Calculated properties

Hf3Zr4N7 (R3) | SCAN | electronic density of states near the Fermi level (within about 0.4 eV) 0.322 states/eV per atom
CdZn4SeTe4(100) surface (Imm2), 4.3-Å-thick slab | GGA-PBEsol | surface formation energy 0.28 J/m^2
Ta2Mo2Se5Te3 (P1), neutral Mo vacancy defect (site 1 of 2), 24-atom cell, μ_i = μ_i(pure element) | DFT-LDA (remark: doubtful: it includes the strain energy of another functional's geometry) | ΔE_f 3.55 eV
SrBiBS4 (P-1), neutral S-on-Bi antisite, 28-atom cell | HSE12s (remark: doubtful) | calculated maximum gap around the Fermi energy 1.177 eV
CoNi2Te2 (Ibam), (010) surface, 10.4 Å film | HSE06 hybrid DFT | electron work function 4.56 eV
Ta3W (P4/mmm), Hf substituting for W, 1 in 8 | r2SCAN meta-GGA | unit-cell edge length a 4.634 Å | unit-cell edge length c 3.276 Å | average of the 8 shortest interatomic distances from the doping site 2.910 Å | lattice volume change on a per-atom basis 1.119 %
Na2PtS2(010) surface (Immm), 9.9-Å-thick slab | mTASK | ionisation energy 4.66 eV
Ga5AlN3As3(10-10) surface (P31m), 10.7-Å-thick slab | HISS (remark: doubtful: this k-mesh is coarse for a metal) | electron affinity χ 4.03 eV
YbCu4Cd (F-43m), neutral Cu-on-Cd antisite defect, 24 atoms/cell | r2SCAN meta-GGA | average outward displacement of the defect's nearest neighbors -0.029 Å | max. displacement of host atoms 0.066 Å
TiSi3O8 (C2), neutral Si vacancy defect (site 1 of 2), 24 atoms/cell | optB88-vdW | calculated maximum gap around the Fermi energy 3.127 eV | calculated HOMO-LUMO gap 0.288 eV
CsAlTe2 (C2/c) | MS0 (remark: doubtful: it includes the strain energy of another functional's geometry) | formation energy from the elements -0.95 eV atom⁻¹
rhombohedral diindium trioxide, Ca at the In position, 1 in every 16 substituted | HSE06 hybrid DFT | calculated maximum gap around the Fermi energy 2.564 eV | calculated HOMO-LUMO gap 0.000 eV | cell spin magnetic moment 1 Bohr magnetons | maximum atom-resolved spin moment 0.112 Bohr magnetons; vs measured: undoped In2O3 (corundum type, R-3c): band gap = 3.0 eV (approximate)
GaSF (R3m), sheet, 4-layer | HISS (remark: doubtful: the k-mesh, or the interpolation on it, may be too coarse) | electron work function 3.06 eV
Cd3ZnSTe2Se (Pm) | BEEF-vdW | G_VRH 13.20 GPa | polycrystalline Young's modulus (Hill) 35.45 GPa | highest Γ-point phonon frequency of the simulation cell 230.2 cm⁻¹ | E_mix (ref. Cd3ZnSTe3 and Cd3ZnSSe3, both Amm2) 16.73 meV atom⁻¹ | Poisson's ratio ν_H in the Hill approximation 0.343 | polycrystalline P-wave velocity 3.280 km s⁻¹
SrCaBi6 (P4/mmm), neutral Ca vacancy defect, 32-atom cell, μ_i = μ_i(pure element) | r²SCAN+SOC (remark: doubtful) | ΔE_f 2.06 eV
Mg2CdZn5O8 (R3m), neutral Mg-on-Zn antisite defect (site 2 of 5), 48 atoms/cell | HSE06 hybrid DFT | average outward displacement of the defect's nearest neighbors -0.013 Å | max. displacement of host atoms 0.025 Å
Mg2Cd3Te5 (I-4m2) | GGA-PBEsol | V/N 33.8 Å3/atom
PdCuAg5Au (Fmm2) | GGA-PBEsol (remark: doubtful: it relaxed to a cell whose proportions differ from the given one's by over 8%) | V/N 15.8 Å3/atom
WV3Se8 (Cm) | PBEsol+DMFT | maximum dynamically screened moment of a d shell in the paramagnetic state 0.576 Bohr magnetons | maximum short-time (τ = 0) d-shell moment 1.889 Bohr magnetons | quasiparticle mass renormalisation 1.513
NaSi3Ge3 (Cmc21) | DFT-LDA | V/N 19.8 Å3/atom
Ca4Mg3 (R-3), neutral Ca-on-Mg antisite defect, Ca-rich environment, 28 atoms per supercell | r2SCAN meta-GGA | ΔE_f 0.26 eV
InSb2S4F, sheet | DFT-LDA | ionisation energy 6.16 eV
Pt3Ga(101) surface (I4/mcm), 4.5-Å-thick slab | GGA-PBEsol | surface formation energy 1.79 J/m^2
Nb2Mn3Ge (R-3m), Ta substituting for Nb, 25% Ta | DFT-LDA | electronic density of states near the Fermi level (within about 0.4 eV) 1.127 states/eV per atom | spin polarization near E_F 38.19 % | cell spin magnetic moment 5.074 Bohr magnetons | maximum atom-resolved spin moment 0.908 Bohr magnetons
Nb5Al (Cmmm) | rev-vdW-DF2 | electronic density of states near the Fermi level (within about 0.2 eV) 0.905 states/eV per atom
M'-ytterbium orthotantalate(010) surface, 5.3-Å-thick slab | SevenNet-0+D3(BJ) (machine-learned potential) | surface formation energy 0.74 J/m^2
Ca3Ni2Sn4(010) surface (C2/m), 9.1-Å-thick slab | DFT-LDA | electron work function 4.06 eV
YRh2Ga2 (P4/nmm) | BLYP (remark: doubtful: it includes the strain energy of another functional's geometry) | formation energy from the elements -0.76 eV atom⁻¹
Cu5Sb, (010) film, about 8 Å thick | HISS (remark: doubtful) | electronic density of states near the Fermi level (within about 0.2 eV) 0.148 states/eV per atom
HfNbN2(110) surface (Pbcm), 8.0-Å-thick slab | HSE06 hybrid DFT | electron work function 3.50 eV
TaFeCo4 (F-43m) | PBEsol+DMFT | maximum dynamically screened moment of a d shell in the paramagnetic state 2.324 Bohr magnetons | maximum short-time (τ = 0) d-shell moment 2.619 Bohr magnetons
BaPbOsO6 (P312), neutral interstitial Ba, 27 atoms/cell | GGA-PBEsol | cell spin magnetic moment 1.999 Bohr magnetons | maximum atom-resolved spin moment 0.436 Bohr magnetons